First-principles data

compound & space group & case & method & remark & result & lab value \\
\hline
Pb$_{5}$STe$_{4}$ & I4/mmm, no. 139 & (001) biaxial strain, ε$_{∥}$ = +1.5%, ε$_{⊥}$ = 0 & PBE & doubtful & harmonic mean of the directional hole effective masses 0.152 m₀ & - \\
Sc$_{3}$LaO$_{6}$ & R3, no. 146 & - & PW91 & doubtful & harmonic mean of the directional hole effective masses 2.256 m₀ & - \\
La$_{4}$LuSc$_{3}$O$_{12}$ & P$\bar{1}$, no. 2 & -1% [001] uniaxial strain & PBEsol & - & harmonic mean of the directional hole effective masses 1.082 m₀; strain energy E$_{s}$ 0.914 meV per atom; longitudinal stress in uniaxial tension (+) or compression (−) -2.089 GPa & - \\
HfZrSe$_{4}$ & P$\bar{3}$m1, no. 164 & (0001) biaxial strain, ε$_{∥}$ = +2.25%, ε$_{⊥}$ = 0 & PBE+D3(BJ) & doubtful: the gap is so narrow that the bands may be inverted & harmonic mean of the directional hole effective masses 0.424 m₀ & - \\
GeMoN$_{2}$F$_{4}$ & Amm2, no. 38 & - & AM05 & doubtful & harmonic mean of the directional hole effective masses 3.136 m₀ & - \\
Li$_{2}$InGaO$_{4}$ & P$\bar{6}$m2, no. 187 & - & PBE & - & harmonic mean of the directional hole effective masses 1.446 m₀ & - \\
Ga$_{5}$AlAs$_{6}$ & C222, no. 21 & -1% (001) biaxial strain & PBE & - & harmonic mean of the directional hole effective masses 0.074 m₀; strain energy E$_{s}$ 1.643 meV per atom; average in-plane stress (tensile positive) -1.097 GPa & - \\
zinc-blende GaN & - & +2.25% strain along the [001] axis, no transverse cell relaxation & LDA & - & harmonic mean of the directional hole effective masses 0.320 m₀ & unstrained GaN (wurtzite, P63mc): hole mass 0.8 m_e (approximate) \\